Simulation summary

With r2SCAN with HSE06 band edges, we obtain for the Ti_i defect in ordered Hf0.25Ti0.75O2 in P-1 (remark: further charges may be stable) a no. of unpaired e⁻ (charge +4) of 0.00, a no. of unpaired e⁻ (charge +3) of 1 and a no. of unpaired e⁻ (charge +2) of 0.00.

Calculations on a chemically disordered alloy of Ge0.629Pb0.371Te in R3m with HSE06 yield a calculated bandgap energy of 1.03 eV.

Calculations on a (010)-oriented SnB2S4 surface in P21/c (outermost layer S, subsurface B) with r²SCAN yield a mean of the two principal surface stresses (tension positive) of 0.4 N/m.

Calculations on the Mg_Li defect in Li8Ta2O9 in P-1 (lattice site 2i, frac. coords [0.29, 0.63, 0.05]) with r2SCAN with HSE06 band edges (remark: further charges may be stable) yield a (+1/0) CTL above the VBM of 4.77 eV and a (+1/0) CTL below the CBM of 0.79 eV.

Calculations on the (100) surface of Nb3Se5Cl7 in P21/m (ending in 2 Cl over Se, Nb and Se2Cl, from the bulk band edges) with r2SCAN+rVV10 yield an ionization energy of 6.04 eV.

Calculations on a (001)-oriented C45H27EuO6 surface in P1 (outermost layer H, subsurface H, H (out of HC), C, C, a half-occupied layer of H, C (out of HC) and C) with r2SCAN+rVV10 yield a work function φ of 4.28 eV.

With r²SCAN, we obtain for the neutral Va_Cd defect in D019 Mg0.25Cd0.75 (Cd-rich chemical potentials) a formation energy of the unrelaxed defect of 0.44 eV.

Calculations on the (001) surface of Ta in P-421m (ending in half a plane of Ta over 11 Ta) with r²SCAN yield a work function φ of 3.92 eV. Experiment gives Ta (Im-3m) a work function of 4.15 eV (single crystal, (001) face).

Calculations on the Co_U defect in K2UO4 in I4/mmm with r2SCAN with HSE06 band edges yield a no. of unpaired e⁻ (charge +2) of 3, a no. of unpaired e⁻ (charge +1) of 4, a no. of unpaired e⁻ (charge -2) of 3 and a no. of unpaired e⁻ (charge -3) of 4.

With r2SCAN+rVV10, we obtain for the neutral Va_Mo defect in ordered W0.5Mo0.5S2 in P-6m2 (Mo-rich chemical potentials) a defect formation energy of 7.24 eV.

Calculations on the Va_F defect in ZnPtF6 in R-3 with HSE06 yield a (+1/0) CTL above the VBM of 1.07 eV, a (+1/0) CTL below the CBM of 3.29 eV, a (0/-1) CTL above the VBM of 3.45 eV and a (0/-1) CTL below the CBM of 0.91 eV.

Calculations on a (112)-oriented AgPtTeO6 surface in C2/c (outermost layer 2 O, subsurface 2 O and PtTe) with r²SCAN yield a shift of the outer O atoms toward the vacuum, relative to the slab midplane of 0.07 Å.